Computed values

Within r2SCAN+U, Fe4(P4O13)(PO4)(P2O7) (space group P-1) is found to have a net magnetic moment of 0.14 μB/atom.

orthorhombic Mg₂CoRuGe₂ (space group Ibam, no. 72) was studied in r²SCAN, where its quadrupole coupling size (Co) equals 24.6 MHz, its highest NQR line (Co) equals 5.27 MHz, its field gradient Vzz (Ru) equals 7.52 ×10²¹ V/m², its field gradient's asymmetry (Ru) equals 0.78, its quadrupole coupling size (Ru) equals 83.7 MHz and its highest NQR line (Ru) equals 23.0 MHz.

tetragonal LiLa₂Ir₄Ge₃ (space group P4̄m2, no. 115) was studied in r²SCAN, where its states at the Fermi level equals 0.47 per eV per atom.

Within r2SCAN+U shifted to the HSE06 gap, Ba4Fe2WMoO12 (space group C2) is found to have a refractive index at long wavelengths of 2.35, an electronic permittivity of 5.51, a refractive index at 589 nm of 2.44, a birefringence at long wavelengths of 0.065, a birefringence at 589 nm of 1.310 and an onset of direct absorption at 1 per μm of 1.78 eV.